crystal, case, functional, remark, result
the reaction cyclo[C(CHC)CH(O)CCHCHCH]* → cyclo[C(CHC)CCHCHCCH(O)]* + H* on Ru(10-15), -, rev-vdW-DF2, not checked against measurements, "surface reaction energy ΔE, each adsorbate in its own cell 0.11 eV"
reaction CH3C* + O* → CH2C* + OH* on the Mo(111) surface, -, optB88-vdW//rev-vdW-DF2, not checked against measurements, "surface reaction energy ΔE, each adsorbate in its own cell 0.31 eV"
amorphous SiO2 film surface with an areal OH density of 4.1/nm², "reaction O-[C5H13O2Si]* + Hf(OtBu)4 → O-Hf(OtBu)3* + [C5H13O2Si]OtBu (Hf(OtBu)4 = tetrakis(tert-butoxo)hafnium) at a full inhibitor layer of trimethoxy(propyl)silane (bound by Si(nPr)(OMe)3 + H* → SiC5H13O2* + CH4O; 2.8 per nm²), less one molecule per cell,, 1.45 nm² surface unit cell", rev-vdW-DF2//r2SCAN+rVV10, not checked against measurements; one patch of a glass that a learned potential made; the separated products may be too high; the slab has a lower form, "reaction energy to the fully separated products, referenced to the separated reactants -0.32 eV"